| Crystal | Symmetry | Theory | Result |
|---|---|---|---|
| trigonal Ir<sub>2</sub>Si<sub>3</sub> | P-3m1 | r²SCAN | formation energy from the elements -0.45 eV atom⁻¹ |
| trigonal Pb<sub>4</sub>Nb<sub>3</sub>Se<sub>6</sub> | P31m | r2SCAN+rVV10 | cell volume per atom 25.8 Å³ per atom |
| tetragonal Sc<sub>6</sub>GaN<sub>6</sub> | P4/nmm | r²SCAN | ρ<sub>calc</sub> 4.62 g/cc; energy above the convex hull of competing phases 65 meV atom⁻¹; atomization energy per atom 6.23 eV atom⁻¹; density of states at the Fermi level 0.11 per eV per atom |
| cubic Nd3PtCl3 | I4132, #214 | r2SCAN+rVV10 | cell volume per atom 28.5 Å³ per atom |
| tetragonal NaLiLa<sub>6</sub>Co<sub>4</sub>Zn<sub>2</sub>B<sub>4</sub> | P4mm | r2SCAN+rVV10 | surface energy weighted by Wulff facet area fractions 0.84 J m⁻²; percentage of total facet area from the dominant form in the equilibrium morphology 55 %; flatness of the Wulff polyhedron 2.67; elongation of the equilibrium crystal habit 1; sphericity of the Wulff shape 0.78; energy of formation of a 5 nm nanocrystal -0.143 eV atom⁻¹ |
| Sr3Mg4Sn4 | Immm | r²SCAN | average energy of a set of vacancies 1.07 eV |
| Ag4ScSn3Te8 | R-3m | r²SCAN | incompressibility 55 GPa |
| trigonal CaZnSe<sub>2</sub> | P3m1 | r2SCAN+rVV10 | ρ<sub>calc</sub> 4.41 g/cc; atomization energy per atom 3.74 eV atom⁻¹ |